With r²SCAN, we obtain for grain boundary diffusion of Ir along the Σ5 (310)[001] symmetric tilt grain boundary in fcc Rh (remark: this method missed its lab check; may depend on the cell's width) an Ir interstitial(cy) migration barrier along [13̄0] of 0.52 eV.